Crystal	Symmetry	System	experiment	Theory	Remark	Result
PtPd3Ge4	Pm	+1.12% shear strain between [100] and [010]	-	PBEsol	-	electronic DOS in a window of about ±0.2 eV centered on the Fermi energy 0.257 states/eV per atom; ΔE vs. the undeformed cell 0.499 meV atom⁻¹; τ 0.895 GPa
Ca2GeS4	No. 11	-2.4% [001] uniaxial strain	-	revPBE0	-	calculated lowest direct band-gap energy E_dir 4.148 eV
Bi2SnGa9	No. 123	-	-	PET-OMat-S (machine-learned potential)	doubtful: it relaxed to a cell whose proportions differ from the given one's by over 8%	formation energy 0.1 eV atom⁻¹
C9H5N	No. 2	+1.5% equibiaxial strain in (001)	-	rVV10	-	ΔE vs. the undeformed cell 0.263 meV atom⁻¹; mean in-plane normal stress in the tension-positive convention 0.254 GPa
GeBi2Se4	No. 166	-1.6% equibiaxial strain in (0001)	-	PET-OMat-S (machine-learned potential)	-	ΔE vs. the undeformed cell 2.405 meV atom⁻¹; mean in-plane normal stress in the tension-positive convention -0.947 GPa
ZrPt2Se4Te2	Cm	-	-	r²SCAN+D3(BJ)	-	mean atomic volume 24 Å³ per atom
Mn3MgSeSTe2	No. 8	lattice fixed to that of MgCd3SeSTe2	-	HSE06	-	average nearest-neighbor distance 2.625 Å; mean distance between the manganese site and the 4 closest atoms 2.719 Å
zinc telluride	No. 181	(11-20) biaxial strain, ε_∥ = -3.6%, ε_⊥ = 0	unstrained ZnTe (zincblende, F-43m): hole mass 0.68 m_e (300 K)	WC	-	directionally averaged hole effective mass (harmonic mean) 0.163 m_e; ΔE vs. the undeformed cell 31.05 meV atom⁻¹; mean in-plane normal stress in the tension-positive convention -5.845 GPa
CoGaInScO6	No. 146	-	-	r2SCAN	-	formation energy -2.2 eV atom⁻¹
GaMnHfC	No. 187	magnetic ordering: ferromagnetic	-	PBEsol	-	electronic DOS in a window of about ±0.2 eV centered on the Fermi energy 0.590 states/eV per atom; spin polarization near the Fermi level -22.88 %; largest local magnetic moment (spin contribution) 1.369 Bohr magnetons
Ga5Fe	No. 140	-	-	PBEsol	-	magnetization M 0.1 Bohr magnetons per atom
delafossite CoPdO2	No. 166	shear strain of +3% between the [1-100] and [0001] directions	-	PBEsol+DMFT	-	long-time d-shell moment in the paramagnet (maximum over sites) 0.061 Bohr magnetons; max. instantaneous d moment 1.033 Bohr magnetons; m*/m_band 1.230
SrGe2I6	No. 12	-	-	r²SCAN+rVV10	-	lattice parameter along the a axis 18.61 Å; lattice parameter b 4.380 Å; cell length c 8.838 Å; calculated density 4.676 g/cc; average nearest-neighbor distance 3.029 Å; β (conventional cell) 101.4 deg
Zr2Si	I4/mcm	-2.4% uniaxial strain along [110]	-	r2SCAN	-	electronic DOS in a window of about ±0.2 eV centered on the Fermi energy 0.505 states/eV per atom; ΔE vs. the undeformed cell 7.486 meV atom⁻¹; tension-positive uniaxial stress -5.110 GPa
C10H10Br2N2Pd	No. 12	(100) biaxial strain, ε_∥ = -3%, ε_⊥ = 0	-	r²SCAN+rVV10	doubtful	directionally averaged hole effective mass (harmonic mean) 2.867 m_e
PdMnSeS3	No. 8	under uniaxial strain of +1.6% in the [010] direction, other dimensions fixed	-	rSCAN	-	largest local magnetic moment (spin contribution) 3.222 Bohr magnetons
IrTiY2Si2	No. 115	lattice fixed to that of Y2TiCoSi2	-	PBEsol	-	electronic DOS in a window of about ±0.2 eV centered on the Fermi energy 1.053 states/eV per atom
Pb4Ca2Se3S3	No. 10	-	-	LDA	-	mean atomic volume 25 Å³ per atom
CuLi2AsS4	No. 121	-	-	MS2	doubtful: it includes the strain energy of another functional's geometry	formation energy -0.7 eV atom⁻¹
C16H22O8	No. 2	under an applied pressure of 1 GPa	-	r2SCAN	-	directionally averaged hole effective mass (harmonic mean) 2.389 m_e
MnNi3Pt	I4mm	on the lattice of MnNi3Co	-	PBEsol	-	calculated E_g 0.0 eV
rock-salt zirconium(IV) carbide	-	-	-	LDA (VWN)+SOC	-	electronic DOS in a window of about ±0.2 eV centered on the Fermi energy 0.152 states/eV per atom; avg. Fermi velocity v_F 5.365 10⁵ m/s
Zn2YAl	No. 225	-	-	r2SCAN	-	formation energy -0.3 eV atom⁻¹
MoWMg2N4	No. 187	-	-	r2SCAN	-	calculated density 8.246 g/cc; average nearest-neighbor distance 2.130 Å; lattice parameter along the a axis 2.912 Å; mean distance between the magnesium site and the 6 closest atoms 2.148 Å